{"formula": "bond-breaking step RhF6* → RhF5* + F* on silicon-precovered rhodium (111), 9.9 Si nm⁻²", "case": "slab cell with a surface area of 1.01 nm²", "xc": "r²SCAN+rVV10//rev-vdW-DF2", "remark": "the same calculation in rev-vdW-DF2 missed its lab check on clean surfaces' barriers; the slab's lower magnetic state isn't used; further bonds break past the saddle", "apparent activation energy relative to the gas-phase reactant [eV]": -8.31, "transition-state destabilization relative to the clean surface, both energies referenced to the gas (positive = less stable) [eV]": -3.66}